Calculated properties

InTe in P63/mmc, +1.5% uniaxial strain along [11-20] by PET-OMAD-S+D3(BJ) (machine-learned potential) -> minimum optical phonon frequency ω_min at the Γ point (imaginary modes negative) 19.51 cm⁻¹
InOCl, sheet, -1.2% biaxial strain in its plane by optB88-vdW -> minimum optical phonon frequency ω_min at the Γ point (imaginary modes negative) 64.01 cm⁻¹